Calculated properties

| Compound | System | Theory | Remark | ΔEB(O 1s) relative to the average inside defect-free monoclinic HfO2 [eV] |
|---|---|---|---|---|
| m-HfO2(001) on a-SiO2 | O atom (bonded to 4 Hf at 2.14 to 2.27 Å; 2.4 Å from the defect's centre; 5.1 Å into the monoclinic HfO2 from the interface) at an O vacancy (charge 0; 5.9 Å into the monoclinic HfO2 from the interface) in a stack | HSE06 ΔSCF | atoms' shifts narrowly missed their lab check; one small model of the interface | 0.38 |